Calculated properties

[mBJ] Cs2NaAlF6 (Fm-3m): electron effective mass = 0.77 m0
[r2SCAN] Cs2AuBr (R3m): electron effective mass = 0.43 m0
[optPBE-vdW] Cd2Be3STe4 (R3m): electron effective mass = 0.18 m0
[SCAN+rVV10] Sc2Se3 (P21/m) (remark: doubtful): electron effective mass = 0.78 m0
[r2SCAN+rVV10] YAl2GaN4 (Pmm2): electron effective mass = 0.57 m0
[MGGAC] ScAsS2 (P1): electron effective mass = 0.88 m0
[PBEsol] KBaBi (F-43m): electron effective mass = 0.18 m0
[PBEsol] CaTlInBr2Cl2 (Cm): electron effective mass = 0.56 m0
[r2SCAN+D3(BJ)-ATM] Ba4Au2AsP (P2/m) (remark: doubtful): electron effective mass = 0.31 m0
[LDA] Sr2BaCaMg2P2As2 (Cm): electron effective mass = 0.34 m0
[optB86b-vdW] MgK2ZnF6 (Fm-3m): electron effective mass = 0.53 m0
[GLLB-SC] ZrPtGe (F-43m): electron effective mass = 0.83 m0